DFT-r2SCAN gives PdPt4Ni3 (I4/mmm, No. 139) (+0.5% biaxial strain parallel to (110)) (remark: doubtful) a mean atomic volume of 13.7 Å³ per atom.
PET-OMAD-S (machine-learned potential) predicts that Zr3Ru3Si2Ge (P-6) has a mean atomic volume of 15.7 Å³ per atom.